Task: estimate the r2SCAN, from the optical spectrum result for Sc2Pt (Pnma, No. 62).
Answer: free-carrier plasma energy 2.18 eV

Task: estimate the anisotropic Eliashberg theory in PBEsol result for LiGa3 (Pm-3m, No. 221).
Answer: superconducting transition temperature from anisotropic Eliashberg theory 3.4 K

Task: estimate the DFT (PBEsol) result for CaIr2BeSi (I4mm, No. 107).
Answer: ρ_calc 9.76 g/cc and Fermi-level density of states 0.18 per eV per atom

Q: What does DFT (r2SCAN) give for Ba2GeS3F2 (Pnma)?
A: The ρ_calc is 4.34 g/cc, the E_hull (compound itself excluded from the hull) is -41 meV atom⁻¹ and the cohesive energy is 4.77 eV atom⁻¹.

Task: estimate the DFT (r2SCAN) result for GdFe3B2 (P6/mmm).
Answer: average volume per atom 11.6 Å3/atom

Q: What does DFT (r2SCAN) give for Ba3Al2As4 (Pnma, No. 62)?
A: The net magnetic moment μ is 0.00 μB per atom.

Q: What does r2SCAN+rVV10 give for KBP2O7 (P-1, No. 2)?
A: The ρ_calc is 2.43 g/cc, the E_hull (compound itself excluded from the hull) is 25 meV atom⁻¹ and the cohesive energy is 5.59 eV atom⁻¹.

Q: What does the Bethe-Salpeter equation (on r2SCAN's bands) give for Hg2BO3 (C2/m)?
A: The BSE binding energy of the lowest singlet exciton is 0.591 eV, the energy offset ΔE of the lowest optically bright exciton from the lowest singlet state is 232 meV, the total oscillator strength of the lowest bright exciton is 0.32 per nm³, the first bright exciton's oscillator strength in its most strongly absorbed polarisation is 0.9 per nm³ and the energy of the lowest singlet exciton relative to the lowest triplet is 207.3 meV.

Task: estimate the DFT (PBEsol) result for LiHfRh2 (Fm-3m).
Answer: ω_log 15.2 meV and product λ⟨ω²⟩ of EPC constant and mean square phonon frequency 67 meV²

Task: estimate the an optimally tuned hybrid (PBE-based, with a spin-orbit correction) result for Cs2PoO3 (P21/c, No. 14).
Answer: calculated Eg^dir − Eg (optimally tuned hybrid) 0.00 eV

Q: What does DFT (r2SCAN) give for RbSn(CO3)F (Cm, No. 8)?
A: The ρ_calc is 3.75 g/cc and the cohesive energy is 4.88 eV atom⁻¹.

Task: estimate the DFT (PBEsol) result for SrPt3P (P4mm, No. 99).
Answer: phonon contribution to the resistivity at T = 300 K along the best-conducting axis 22.16 μΩ-cm, ratio of the resistivity along the least conductive direction to that along the most conductive 2.00, electron-phonon resistivity at 77 K in the Ziman approximation 6.31 μΩ-cm, temperature coefficient of the phonon-limited resistivity at 300 K 0.36 % per K, Drude relaxation time at 300 K 6.7 fs and DFT-PBEsol intraband plasma frequency 4.70 eV

Q: What does DFT (r2SCAN) give for K2NbO3(OH) (P1, No. 1)?
A: The ρ_calc is 3.53 g/cc, the E_hull (compound itself excluded from the hull) is 9 meV atom⁻¹ and the cohesive energy is 4.99 eV atom⁻¹.

Q: What does DFT (PBEsol) give for ScZnGeP (P4/nmm, No. 129)?
A: The average volume per atom is 16.0 Å3/atom.

Q: What does r2SCAN+rVV10 give for Ni3In2S2 (R-3m)?
A: The width of the spectral range with hyperbolic behavior is 0.00 eV, the metric chroma (C*) is 4, the lightness in CIE L*a*b* colour space is 71, the redness (a*) is -2, the b* component in CIE L*a*b* color space is 3 and the lowest principal plasma energy is 2.48 eV.

Q: What does DFT (r2SCAN) give for Ag2CuAsS4 (I-4, No. 82)?
A: The fractional contribution of intermode tunnelling to κph at T = 300 K from the phonon Boltzmann equation in r2SCAN is 36 %, the max/min LTC anisotropy at 300 K (DFT-r2SCAN + BTE) is 1.26, the worst-direction phonon thermal conductivity kph at 300 K (Boltzmann transport, r2SCAN) is 0.36 W/m·K, the mean relative spectral width of the phonon modes at 300 K from Boltzmann transport theory at the r²SCAN level is 7.2 %, the maximum directional lattice thermal conductivity at 300 K from the Boltzmann transport equation with r2SCAN is 0.46 W/m·K and the MFP below which phonons contribute 50% of κ_lat at 300 K (r²SCAN, BTE) is 2.1 nm.